Simulation summary

crystal & symmetry & functional & result & measured \\
\hline
Zn$_5$Sr & P6/mmm & optB88-vdW & DOS within ~0.2 eV of E$_F$ 0.396 states/eV per atom & - \\
Li & Fm-3m & GGA-PBEsol & polycrystalline Poisson's ratio ν (Hill average) 0.328 & Li (bcc, Im-3m): Poisson's ratio = 0.36 (298 K) \\